crystal; symmetry; case; theory; remark; surface energy [J/m²]
tetragonal ordered Al0.5Ga0.5N (100) surface; P-4m2; t_film = 7.9 Å; PBE+D3(BJ); doubtful: it includes the strain energy of another functional's geometry; 2.44
B2 WMo; Pm-3m; (110) surface, 8.9 Å film; PET-OMat-S (machine-learned potential); -; 3.00
orthorhombic ordered SnS0.5Se0.5 (100) surface; Pmn21; t_film = 4.1 Å; r²SCAN; doubtful: it includes the strain energy of another functional's geometry; 0.21
TaNO; C2/m; (001) surface, 19.3 Å film; PET-MAD-S 1.6 (machine-learned potential); -; 1.22
zircon-type scandium phosphate (110) surface; I41/amd; t_film = 4.7 Å; PBE; -; 0.73
trigonal In2AlSb2As (11-20) surface; P3m1; t_film = 6.6 Å; PBEsol; -; 0.53
thortveitite-type zinc pyrovanadate (110) surface; -; t_film = 15.1 Å; PET-MAD-S 1.6 (machine-learned potential); -; 0.49
hexagonal MnSb (manganese antimonide); P63/mmc; (11-20) slab, t_film = 4.0 Å; PBEsol; -; 0.94
TiSi2-type titanium digermanide (100) surface; -; t_film = 3.8 Å; PBE; -; 1.36
monoclinic Cu2InAlO4 (010) surface; C2/m; t_film = 7.6 Å; MACE-MPA-0+D3(BJ) (machine-learned potential); -; 1.11
tetragonal ordered Mg0.75Zn0.25O (110) surface; P4/mmm; t_film = 10.6 Å; r²SCAN; doubtful: it includes the strain energy of another functional's geometry; 1.02
ScInAlN3; P3m1; (11-20) surface, 4.7 Å film; PET-OMAD-S (machine-learned potential); -; 2.37
monoclinic Cu2GeSe3 (copper germanium selenide); Cc; (010) slab, t_film = 11.9 Å; r2SCAN+D3(BJ)-ATM; doubtful: it includes the strain energy of another functional's geometry; 0.53
ThSi2-type barium digermanide (110) surface; -; t_film = 8.3 Å; PW91; doubtful: it includes the strain energy of another functional's geometry; 0.49
cubic ordered Ca0.75Sr0.25 (111) surface; Pm-3m; t_film = 9.7 Å; SevenNet-0 (machine-learned potential); -; 0.20
W2MoSi6; C222; (001) surface, 6.6 Å film; PBEsol; doubtful: it includes the strain energy of another functional's geometry; 2.43
trigonal CdSiCTe (11-20) surface; P3m1; t_film = 5.8 Å; PET-OMat-S (machine-learned potential); -; 0.35
orthorhombic Fe3Co2Ni (010) surface; Cmmm; t_film = 11.7 Å; RPBE; doubtful: it includes the strain energy of another functional's geometry; 2.39
CoCu; R-3m; (11-20) surface, 7.4 Å film; PBEsol; -; 2.35
alpha-tungsten disilicide (110) surface; -; t_film = 11.4 Å; PET-OMAD-S (machine-learned potential); -; 2.23
HfPdSi; Pnma; (001) surface, 7.5 Å film; SevenNet-l3i5+D3(BJ) (machine-learned potential); -; 2.60
alpha-gallium oxide (0001) surface; R-3c; t_film = 9.0 Å; AM05; doubtful: it includes the strain energy of another functional's geometry; 1.12
rhombohedral Co2PtNi2 (11-20) surface; R3m; t_film = 5.1 Å; MACE-MPA-0 (machine-learned potential); -; 2.17
InAlPSb; R3m; (11-20) surface, 8.5 Å film; r²SCAN; -; 0.63